At the PBE+D3(BJ) level, lanthanum oxychloride (LaOCl) (space group P4/nmm, No. 129) (remark: doubtful) shows a directionally averaged hole effective mass (harmonic mean) of 1.058 m_e.